Calculated properties

We ran r2SCAN+rVV10 on a gain peak (mostly the antisymmetric C-H stretch of CH3 bonded to C) in the infrared difference spectrum (after less before, reacting groups only, field normal to the surface, 20 cm-1 line width) of the step Si-H* + Si(nPr)Cl3 → Si-Si(nPr)Cl2* + HCl on H-passivated Si(100)-2×1 surface made up of H–Si–Si–H dimers (slab model with a cell area of 1.2 nm²) (remark: not checked against measurements; this method's intensities are noisy on Si and Ge, and weak ones by twofold or more; the product may have lower forms) and found that its infrared intensity gained (per cell, as that of one line of the same height) is 13 km/mol.